Calculated properties

## alpha-cristobalite SiO2 (101) surface carrying 4.9 × 10¹⁴ single silanols/cm², band of the antisymmetric Si-Cl stretch of Cl bonded to Si (2 modes per cell) at the reacting site after the step O-SiMe3* + SiCl4 → O-SiCl3* + SiMe3Cl (earlier: SiMe3(NMe2) binds at O-H and loses NMe2 as HNMe2), 1.6 nm² supercell
r²SCAN+rVV10 results
remark: the product may have lower forms
bond length averaged over the stretching bonds: 2.025 Å
Cartesian IFC between the bonded atoms in the bond direction: 15.8 eV/Å²